UTaB4 in P6/mmm by r2SCAN → formation energy -0.78 eV/atom
LaRhPdGa2 in #119 by r2SCAN → formation energy -0.86 eV/atom
Sc2Mn3Co in C2/m by r2SCAN → formation energy -0.16 eV/atom
Ca4InGe4 in #15 by r2SCAN → formation energy -0.69 eV/atom
C13H10BrNO in P-1 by r²SCAN+rVV10 → formation energy -0.08 eV/atom
ScZr3Ir4 in #47 by r2SCAN → formation energy -0.92 eV/atom
Na3MnRh2Se6 in C2/m by r2SCAN → formation energy -0.88 eV/atom
Sr2Ni3CuAs4 in P-4m2 by r2SCAN → formation energy -0.69 eV/atom
NaTa(BO3)2 in #148 by r2SCAN → formation energy -2.74 eV/atom
Mg3Au12In in #123 by r2SCAN → formation energy -0.32 eV/atom
NpPd2Si2 in #139 by r2SCAN → formation energy -0.84 eV/atom
BaLaPd2P2 in #164 by r2SCAN → formation energy -1.29 eV/atom